First-principles data

clean monoclinic HfO₂(1̄11) surface, surface Hf atom (bonded to 6 O, and to Cl of the adsorbate; 1.2 Å below the adsorbate-free surface's top heavy atom; one of 5 alike) beside reacted Si2Cl6 (split into Cl4Si2 (on Hf and O) and 2 × Cl (on Hf)), areal coverage of 0.76 per square nanometer by r²SCAN on r²SCAN+rVV10 geometries (remark: other products may be lower) -> Bader charge of Hf (ground state) 2.60 e, Bader charge of Hf (with the core hole, counting its charge) 2.73 e, range of the initial-state Hf 4f7/2 shifts over the like atoms (highest less lowest) 0.49 eV
InGaZnO₄ (indium gallium zinc oxide) in P2/m, No. 10, Mg_Zn–Hf_In, Ga and Zn ordered in rows, charge +1, on the In site with 6 O at 2.17 to 2.23 Å, atom: Hf with 7 O at 2.07 to 2.33 Å, part of the defect by DFT-r2SCAN -> Bader charge of Hf (ground state) 2.66 e
Cu (copper) in Fm3̄m, No. 225, Hf diffusion via vacancies, occupying the Cu lattice site, associated with a missing Cu atom by DFT-r2SCAN -> Bader charge of Hf (at the transition state) 1.61 e, magnetic moment of Hf (at the transition state) 0.0 μB, relaxation volume (at the transition state) 7.6 Å³, shortest Hf-Cu distance (at the transition state) 2.56 Å
monoclinic HfO2(001) between TaN(001) electrodes, Hf atom (bonded to 5 O at 1.94 to 2.17 Å; 2.9 Å into the monoclinic HfO2(001) from the electrode's outer plane) in a stack by DFT-r2SCAN (remark: one small model of the interface; the stack has a lower, rebuilt form) -> Bader charge of Hf (ground state) 2.58 e, gain of electrons on the atom with a core hole (in the bands within about 1 eV of the Fermi level) 0.65
one hafnium atom on an unsupported 1T-phase ZrS₂ monolayer with one sulfur vacancy on the upper side, adsorbed from above by r²SCAN+rVV10 -> Bader charge of Hf 0.94 e, Hirshfeld moment of Hf 0.00 μB, net spin moment 0 μB, shortest Hf-S distance 2.41 Å, shortest Hf-Zr distance 3.01 Å
ordered Hf₀.₅Zr₀.₅O₂ in Pc, No. 7, W_Hf–N_O, polar orthorhombic phase, Hf and Zr in alternate (001) planes, charge +1, on the O site with 2 Hf at 2.04 to 2.13 Å and 1 Zr at 2.17 Å, atom: Hf with 6 O at 2.03 to 2.24 Å and 1 N at 2.30 Å, 2.3 Å from the defect by DFT-r2SCAN -> Bader charge of Hf (ground state) 2.64 e, change in the Bader charge of Hf (from the perfect crystal) -0.02 e
single Hf atom adsorbed on unsupported monolayer h-BN with an O-substituted B vacancy (3 rim sites occupied by O), as adsorbed by r²SCAN+rVV10 -> Bader charge of Hf 1.38 e, Hirshfeld moment of Hf 1.28 μB, net spin moment 2 μB, shortest Hf-O distance 1.91 Å, shortest Hf-B distance 2.27 Å
one hafnium atom on an unsupported 1T-phase PtS₂ monolayer with one sulfur vacancy on the upper side, adsorbed from above by r²SCAN+rVV10 -> Bader charge of Hf 1.80 e, Hirshfeld moment of Hf 0.00 μB, net spin moment 0 μB, shortest Hf-Pt distance 2.48 Å
(101) surface of α-cristobalite SiO₂ with a single-silanol density of 4.9 nm⁻², Hf atom (in C11H13Hf; bonded to 11 C, and to O of the surface) of the adsorbed product of the step O-H* + HfCp2Me2 → O-Hf(C5H5)2Me* + CH4, areal coverage of 0.61 per square nanometer by r²SCAN on r²SCAN+rVV10 geometries (remark: the product may have lower forms) -> Bader charge of Hf (ground state) 2.23 e, Bader charge of Hf (with the core hole, counting its charge) 2.14 e, adsorbate's gain of Bader electrons with the core hole (which overstates the charge transfer) 0.18
zircon-type hafnium(IV) silicate, V_O–N_O, charge -1, atom: Hf with 1 N at 2.11 Å and 6 O at 2.14 to 2.29 Å, 2.1 Å from the defect by DFT-r2SCAN -> Bader charge of Hf (ground state) 2.58 e, change in the Bader charge of Hf (from the perfect crystal) -0.16 e
bare Si(111), with adatoms and rest atoms (2×2), Hf atom (in Cl3Hf; bonded to 3 Cl, and to 2 Si of the surface) of reacted HfCl4 (split into Cl3Hf (on Si) and Cl (on Si)), coverage 0.65 per nm² by r²SCAN on r²SCAN+rVV10 geometries (remark: the real surface's full reconstruction is left out; other products may be lower; less sure, as electrons probably drifted into a level that the hole pulls down) -> Bader charge of Hf (with the core hole, counting its charge) 1.83 e, adsorbate's gain of Bader electrons with the core hole (which overstates the charge transfer) 0.80
Mo in Im-3m, Hf migration by the vacancy mechanism, on Mo's site, paired with a vacancy of Mo by DFT-r2SCAN -> Bader charge of Hf (in the lowest state) 1.23 e, magnetic moment of Hf (in the lowest state) 0.0 μB, relaxation volume (in the lowest state) -1.7 Å³, shortest Hf-Mo distance (in the lowest state) 2.75 Å
β-Si₃N₄(0001) slab terminated by 6.0 NH₂ and 6.0 NH per square nanometer of surface, Hf atom (in H6HfN3; bonded to 3 N, and to 3 N of the surface) of the adsorbed product of the step N-HfCl(NH2)2* + NH3 → N-Hf(NH2)3* + HCl (earlier: HfCl4 binds at N-H and loses Cl as HCl, then NH3 replaces the grafted group's Cl with NH2, releasing HCl (twice)), areal coverage of 0.67 per square nanometer by r²SCAN on r²SCAN+rVV10 geometries (remark: the product may have lower forms) -> Bader charge of Hf (ground state) 2.49 e, Bader charge of Hf (with the core hole, counting its charge) 2.54 e, adsorbate's gain of Bader electrons with the core hole (which overstates the charge transfer) 0.43